P63mc InN(10-10) on P63/mmc YCuO2(10-10) was studied in r²SCAN+rVV10, where its work of separation equals 1.31 J/m², its shortest distance across equals 2.40 Å and its interface dipole equals -0.193 eV.
a rock-salt NaI(100)/orthorhombic GeSe(100) stack was studied in r²SCAN+rVV10, where its work of separation equals 0.270 J/m², its shortest distance across equals 3.43 Å and its interface dipole equals -0.194 eV.
Within r²SCAN+rVV10, a hexagonal Tm(0001)/hexagonal GaN(0001)A stack, coincidence cell 3 (remark: this method failed a lab check: work of separation) is found to have a work of separation of 4.03 J/m².
a fcc Co(100)/cubic HfN(100) stack was studied in r²SCAN+rVV10, where its work of separation equals 3.01 J/m², its shortest distance across equals 2.13 Å and its contact potential equals 2.18 eV.
Within r²SCAN+rVV10, a hexagonal TaB$_{2}$(10$\bar{1}$1)/monoclinic Ga$_{2}$O$_{3}$(100) stack (remark: this method failed a lab check: work of separation) is found to have a work of separation of 0.857 J/m².
Fm-3m CaO(100) on F-43m CdTe(110), fit 2 was studied in r²SCAN+rVV10, where its work of separation equals 0.317 J/m², its shortest distance across equals 2.23 Å and its interface dipole equals -1.15 eV.
F-43m ZnSe(111)A on P4/mmm K2PdCl4(100) was studied in r²SCAN+rVV10, where its work of separation equals 0.235 J/m², its shortest distance across equals 2.93 Å and its interface dipole equals 1.71 eV.
a cubic ZrN(100)/tetragonal CuAl$_{2}$(110) stack was studied in r²SCAN+rVV10, where its work of separation equals 1.73 J/m², its shortest distance across equals 1.98 Å and its contact potential equals -2.21 eV.
Within r²SCAN+rVV10, a rock-salt LiF(100)/L-Mg$_{2}$NF(001) stack is found to have a work of separation of 1.27 J/m², a shortest distance across of 2.01 Å and an interface dipole of -0.440 eV.
Within r²SCAN+rVV10, a trigonal MgO$_{2}$H$_{2}$(0001)/cubic GaP(110) stack is found to have a work of separation of 0.223 J/m², a shortest distance across of 2.60 Å and an interface dipole of -0.243 eV.
an orthorhombic Pd$_{7}$Se$_{4}$(100)/hexagonal GaN(11$\bar{2}$0) stack was studied in r²SCAN+rVV10 (remark: this method failed a lab check: work of separation), where its work of separation equals 1.76 J/m².
Cmcm Sr2Ta2O7(010) on Cmc21 Sr2Nb2O7(010) was studied in r²SCAN+rVV10, where its work of separation equals 1.28 J/m², its shortest distance across equals 2.49 Å and its interface dipole equals -0.0617 eV.
a cubic CdS(110)/trigonal BaMg$_{2}$Sb$_{2}$(0001) stack was studied in r²SCAN+rVV10, where its work of separation equals 0.825 J/m², its shortest distance across equals 2.40 Å and its interface dipole equals 1.34 eV.
Fm-3m BaF2(111) on Pc Ag2ZnSiS4(010) was studied in r²SCAN+rVV10, where its work of separation equals 0.430 J/m², its shortest distance across equals 1.95 Å and its interface dipole equals -1.11 eV.
Within r²SCAN+rVV10, a hexagonal MoTe$_{2}$(0001)/rhombohedral InSe(0001) stack is found to have a work of separation of 0.249 J/m², a shortest distance across of 3.73 Å and an interface dipole of -0.0845 eV.
a cubic NaBr(100)/rhombohedral TlBiS$_{2}$(10$\bar{1}$4) stack was studied in r²SCAN+rVV10, where its work of separation equals 0.480 J/m², its shortest distance across equals 2.86 Å and its interface dipole equals 0.0606 eV.
a hexagonal Si$_{3}$N$_{4}$(10$\bar{1}$0)/rhombohedral Bi$_{2}$Te$_{3}$(0001) stack, coincidence cell 2 was studied in r²SCAN+rVV10, where its work of separation equals 0.631 J/m², its shortest distance across equals 2.16 Å and its interface dipole equals 1.29 eV.
Within r²SCAN+rVV10, a hexagonal WC(10$\bar{1}$0)/antiperovskite Ti$_{3}$InN(110) stack, coincidence cell 2 is found to have a work of separation of 5.29 J/m², a shortest distance across of 2.07 Å and a contact potential of 2.01 eV.
a cubic NaBr(100)/monoclinic Al$_{2}$O$_{3}$(100) stack was studied in r²SCAN+rVV10, where its work of separation equals 0.272 J/m², its shortest distance across equals 3.07 Å and its interface dipole equals -0.107 eV.
Within r²SCAN+rVV10, a cubic YH$_{2}$(111)/fcc Cu(100) stack, coincidence cell 4 is found to have a work of separation of 2.04 J/m², a shortest distance across of 1.71 Å and a contact potential of -1.69 eV.
a trigonal MgO$_{2}$H$_{2}$(0001)/cubic Mg$_{2}$Sn(111) stack was studied in r²SCAN+rVV10, where its work of separation equals 0.514 J/m², its shortest distance across equals 2.12 Å and its interface dipole equals -2.91 eV.
Within r²SCAN+rVV10, a tetragonal MgF$_{2}$(101)/wurtzite-derived Mg$_{2}$PN$_{3}$(100) stack is found to have a work of separation of 1.80 J/m², a shortest distance across of 1.93 Å and an interface dipole of 1.51 eV.
Within r²SCAN+rVV10, TiO$_{2}$(110) (brookite structure) covered by Pd(111) (remark: this method failed a lab check: a work of adhesion's change between two substrates) is found to have a work of separation of 0.970 J/m², a work of adhesion (at most twice the metal's surface energy) of 0.965 J/m² and a contact angle of 119 degrees.
a M'-GdTaO$_{4}$(001)/tetragonal AlInP$_{2}$(112) [zincblende (110)] stack was studied in r²SCAN+rVV10, where its work of separation equals 1.13 J/m², its shortest distance across equals 1.78 Å and its interface dipole equals -0.832 eV.